Calculated properties

- solid Co2(C11H28Si4)(CO)6 (C11H28Si4 has SMILES C#C[Si]([Si](C)(C)C)([Si](C)(C)C)[Si](C)(C)C), Pbca molecular crystal, 8 f.u. per primitive cell: r2SCAN+rVV10//rev-vdW-DF2 (remark: the same calculation in rev-vdW-DF2 missed its lab check on differences between like compounds) sublimation energy at 0 K without ZPE 130.6 kJ mol⁻¹, ΔH_sub(298 K) estimated as ΔE_static − 2RT 125.6 kJ mol⁻¹
- an extra Al atom in amorphous GeS2, charge +1, Fermi level at mid-gap, mean over cells' lowest sites: r2SCAN (remark: not checked against measurements; a learned potential made the glass; the guest binds to a flaw of the glass in some cells) insertion energy relative to bulk Al -2.35 eV, insertion energy relative to an isolated Al atom -5.93 eV
- an S vacancy with added Cl near the interface of amorphous HfO2 on monolayer WS2, 1.5 Å into the monolayer WS2 from interface 1: HSE06+D3(BJ) (remark: one site in one model; a metastable level; includes a wider rearrangement of the stack; this method missed its lab check) +1/0 transition energy above the valence-band top of single-layer WS₂ 1.65 eV
- clean (110) facet of RuAl, ordered monolayer of the alkyne C10H18 (R-C≡CH → RCC* + ½ H2, R = octyl): BEEF-vdW on rev-vdW-DF2 geometries (remark: this kind of calculation missed its lab check; r2SCAN+rVV10's magnetism here may be an artefact) optimal packing density among 3.19, 3.99 and 5.32 (lowest energy per molecule) 3.99 molecules/nm²
- polar orthorhombic (Pca21) Hf0.5Zr0.5O2 with Al on 6.25% of the cation sites and W on 3.12% of the cation sites, stress-free, one quasi-random Zr15Hf14Al2WO64 cell, uniform polarization reversal with oxygen crossing the cation planes, through Pbcm: r2SCAN+rVV10 (remark: this method missed its lab check; real films switch at far lower fields) intrinsic coercive field from max. dE/dP along the path, forward switching 14.5 MV/cm, backward intrinsic coercive field (maximum-slope estimate from the switching path) 16.1 MV/cm
- hydroxylated monoclinic HfO2(-111), with 2.3 terminal OH and 2.3 bridging OH per nm², C atom (in C8H20N2OTa; bonded to 3 H and C; C-C 1.53 Å; one of 3 alike) of the adsorbed product of the step O-Ta(NtBu)(NEt2)2* + H2O → O-Ta(NtBu)(NEt2)(OH)* + HNEt2 (earlier: Ta(NtBu)(NEt2)3 binds at O-H and loses NEt2 as HNEt2), coverage 0.76 per nm²: r2SCAN ΔSCF on r2SCAN+rVV10 geometries (remark: not checked against measurements; the product may have lower forms) core-level C 1s binding-energy shift (relative to C bonded to 3 H and C in gaseous Ta(NtBu)(NEt2)3, C-C 1.53 Å) -0.18 eV, initial-state part of the C 1s shift (relative to C bonded to 3 H and C in gaseous Ta(NtBu)(NEt2)3, C-C 1.53 Å) 0.62 eV, final-state (screening) part of the C 1s shift (relative to C bonded to 3 H and C in gaseous Ta(NtBu)(NEt2)3, C-C 1.53 Å) -0.80 eV
- interstitial H near the Al₂O₃/Ge(001) interface, 5.8 Å into the amorphous Al2O3 from interface 2, the lower (001) face of Ge against Al2O3, bonded to 1 O at charge +1, bonded to 2 Al at charge -1: HSE06 (remark: one site in one model; shallow levels aren't counted; includes a wider rearrangement of the stack) thermodynamically stable charge state across the entire band gap of Ge 1 e
- polar orthorhombic ZrO₂ (space group 29) with cation-site Ga at 6.25% and compensating O vacancies on 1.56% of the O sublattice, epitaxially strained to the (111) plane of the polar phase at +2% biaxial strain, in its own lowest-energy orientation, single Zr₃₀Ga₂O₆₃ SQS: r2SCAN (remark: not checked against measurements) film energy relative to the polar orthorhombic phase (Pca2_1) film 0.0 meV per formula unit
- ordered Hf₀.₅Zr₀.₅O₂ (Pc), nearest-neighbor Al_Zr–Y_Zr pair, ordered alloy, ground-state structure in each charge state: r2SCAN (remark: not checked against measurements) defect relaxation volume for q = 0 5.8 Å³, slope of the defect formation energy versus biaxial strain in the (001) plane (tensile positive) for charge state 0 -58 meV/%, strain derivative of the defect formation energy under uniaxial tension along [100], charge state 0 -6 meV/%
- silicon dangling bond back-bonded to three oxygen atoms near the interface of SiO₂ with Si₀.₅Ge₀.₅(001) coherently strained to Si, 3.6 Å into the amorphous SiO2 from interface 2, total charge 0, reaction: Si-H + NH3 → Si-NH2 + H2: RPBE (remark: one path at one site in one model; not checked against measurements) TS energy vs. isolated neutral passivated site + NH₃(g) 1.86 eV
- beta-Si₃N₄ (0001) surface, 6.0 NH₂/nm² + 6.0 NH/nm², reaction N-H* + N-SiH2Cl* → (N)2SiH2* + HCl (later ligand exchange; following N-H* + SiH2Cl2 → N-SiH2Cl* + HCl; the grafted Si is bonded to one NH of the surface), surface cell area 1.50 nm²: RPBE//r2SCAN+rVV10 (remark: r2SCAN+rVV10 missed its lab check on barriers; may be largely strain; other bonds change too; the path ends above the lowest product, and the step's own rise may be far lower) energetic span δE, max(Ej − Ei) with state j after state i, desorption included 1.60 eV
- P* on Pd(100), 1.6 P/nm², most stable site: r2SCAN+rVV10 on rescaled rev-vdW-DF2 geometries (remark: the same calculation in rev-vdW-DF2 missed its lab check on pure metals) binding energy of P to the surface with respect to gaseous PH₃ minus 3/2 H₂ (negative when exothermic) -3.08 eV
- third transition state in the aqueous cleavage of the Ge-Ge bond of Ge(GeH3)2(OH)-GeH3 (a cluster model of germanium) by NH2O⁻, 3 further explicit waters, etchant at 1 mol/L, associative path; at this point: H transfer: ωB97M-V/SMD//B3LYP-D4 IAO charge on the central Ge atom 0.89 e, IAO charge q(Ge) of the leaving atom -0.06 e
- amorphous Ga-Zn oxide (Ga:Zn = 1:5), O atom (bonded to 4 Zn; 2.75 Å from the defect) at an O vacancy holding one H (charge -1; as H on metal; the missing O was bonded to 4 Zn; nearest metals Zn at 1.9 Å, Zn at 2.0 Å, Zn at 2.1 Å, Zn at 2.2 Å and Zn at 3.4 Å): HSE06 on r2SCAN geometries (remark: such values missed their lab check; a learned potential made the glass; it may ionize in a larger cell; metals trap two of the electrons, and in HSE06 such forms are almost never as stable as charge +1) ¹⁷O quadrupole coupling C_Q (eQV_zz/h) 1.72 MHz
- isolated Ca atom on free-standing monolayer 1H-MoS₂ with one ring bounded by three vacant S columns: HSE06+rVV10 on r2SCAN+rVV10 geometries (remark: not checked against measurements) out-of-plane migration barrier through the layer from the landing site 2.95 eV
- TiAl₃ (I4/mmm), interstitial Ar (Arᵢ) diffusion, Ar sitting on an Al site, Al displaced, lowest-diffusivity direction, parallel to [001]: r2SCAN+rVV10 + harmonic transition-state theory on rescaled r2SCAN geometries and vibrations (remark: not checked against measurements; the lowest interstitial has a host atom off its site, which may take a high barrier to reach; in the undisturbed crystal it would dissolve less, bind to vacancies much more strongly and perhaps move faster; one saddle of the network is mostly a move of host atoms, with an assumed prefactor; most of the impurity would be trapped at vacancies, so a measured diffusivity would be lower; reaching this path from the most stable site may cost more) log10 of the diffusion coefficient in m²/s at 100 °C -32.4, log10 of the diffusion coefficient in m²/s at 400 °C -21.0, log10 of the diffusion coefficient in m²/s at 800 °C -15.8, Arrhenius activation energy Ea of diffusion at 400 °C 1.88 eV, log10 of the diffusion pre-exponential factor D0 (m²/s) at 400 °C -7.0
- ordered Ga₀.₅Al₀.₅Sb (P4̄m2), P_Ga, ordered alloy, elemental reference states for all atomic chemical potentials: HSE06 (remark: not checked against measurements) defect formation enthalpy with the Fermi energy at midgap 2.21 eV, lowest-formation-energy charge state at midgap 1 e, formation energy at the VBM for charge state +2 1.38 eV, formation energy at the VBM for charge state +1 1.66 eV, formation energy at the VBM for charge state 0 2.27 eV
- amorphous phase of In-Ga-Zn-O with 1:3:6 cation stoichiometry, O atom (neighbours Ga at 1.91 Å (which has 3 O), Zn at 1.93 Å (4 O), Zn at 2.00 Å (4 O), Zn at 2.00 Å (4 O); 3.81 Å from the defect) at an O vacancy holding one H (charge 0; as H on metal; the missing O was bonded to 1 In, 1 Ga and 1 Zn; nearest metals Ga at 2.1 Å, Zn at 2.2 Å, In at 2.2 Å, Zn at 3.3 Å and Zn at 3.5 Å): r2SCAN (remark: a learned potential made the glass; it may ionize in a larger cell; this form is never the stable one in HSE06) atomic s spin population ρs in the PAW sphere 0.008 electrons, p-projected spin density integrated over the atomic PAW sphere 0.044 electrons
- gaseous AlCp, name: (cyclopentadienyl)aluminium: G0W0@ωB97X-D3(BJ)//ωB97X-D3(BJ) (remark: not checked against measurements) binding energy of the occupied level numbered 2 from the HOMO, degenerate sets counted once 9.4 eV, binding energy of the occupied level numbered 3 from the HOMO, degenerate sets counted once 13.4 eV, binding energy of the occupied level numbered 4 from the HOMO, degenerate sets counted once 14.1 eV, binding energy of the occupied level numbered 5 from the HOMO, degenerate sets counted once 14.5 eV, binding energy of the occupied level numbered 6 from the HOMO, degenerate sets counted once 17.9 eV, binding energy of the occupied level numbered 7 from the HOMO, degenerate sets counted once 18.3 eV
- Si₅₂N₅₆H₁₆ model of Si-rich a-SiN:H with 13% hydrogen content, one He atom, at one cell's bottleneck, in a ring of 6 Si and 6 N atoms, centred 1.89 Å from the nearest atom of the undisturbed glass, closest contact He to N 2.14 Å: r2SCAN on r2SCAN+rVV10 geometries (remark: not checked against measurements; the glass is a bond-switching model) permeation barrier (highest point on the lowest-barrier path through the glass, relative to the free gas) 1.33 eV, diffusion barrier (highest point on the lowest-barrier path through the glass, relative to the lowest-energy site) 1.23 eV
- alpha-GaN, N_Ga, charge -2, spin 1, about C1 symmetry, nucleus: N with 1 N at 1.27 Å and 2 Ga at 1.91 to 1.92 Å, 1.27 Å from the atom with the most spin: r2SCAN on HSE06 geometries (remark: the state is in doubt; the ground state is unsure) CQ(¹⁴N) -1.56 MHz, ∫(ρ↑ − ρ↓) dV over the atom's Voronoi cell 0.553 electrons
- bond-breaking step that turns adsorbed CH₂CH into adsorbed CH₂C plus hydrogen adatom on Hf/N-terminated HfN(100): rev-vdW-DF2 (remark: this method missed its lab check) transition-state energy relative to the adsorbed reactant 1.21 eV
- hydroxylated bixbyite In₂O₃(111) surface with 3.4 bridging OH groups per nm², reacted HCOOH (split into CHO2 (on In) and H (on O)), areal coverage of 0.56 per square nanometer: r2SCAN on r2SCAN+rVV10 geometries (remark: other products may be lower) E_vac(with adsorbate) − E_vac(without adsorbate) 0.08 eV
- anatase-type TiO₂ containing 2 interstitial H and 1 Ti-site Pb for every 16 formula units, lowest in energy of the arrangements tried, cell shape and volume relaxed, space group C2: r2SCAN+rVV10 (remark: not checked against measurements) shortest crystallographic axis length 3.765 Å, middle value of the three lattice constants 3.765 Å, longest cell parameter 10.102 Å, V/Z 35.80 Å³, maximum atomic displacement from ideal positions 0.90 Å